According to r2SCAN+rVV10, XeF2 on the hydroxylated (-111) facet of monoclinic-phase HfO2 bearing both terminal (2.3 nm⁻²) and bridging (2.3 nm⁻²) OH (not dissociated, surface concentration 0.76E14 cm-2) (remark: at best metastable, as a reacted form is lower in r2SCAN+rVV10) has a shortest bond from adsorbate F to surface Hf of 2.26 Å and a largest change in Xe-F bond length on adsorption of 0.088 Å.